Computed values

* 3R-MoSe2, -1% strain applied along the [11-20] axis: LDA mean atomic volume 19.5 Å3/atom
* HgPbSe2 (P-4m2), under biaxial strain of +3% in the (110) plane: LDA mean atomic volume 32.3 Å3/atom